gas-phase reaction GeI3 → GeI2 + I by PBE0-D3(BJ) => Ge-I distance to the leaving ligand in the reactant 2.536 Å, total Wiberg-Mayer bond order to the leaving ligand 1.02, relaxed force constant of the bond that breaks 142 N/m, Bader charge on the leaving ligand in the reactant -0.28 e, electronic dissociation energy to unrelaxed fragments 147 kJ/mol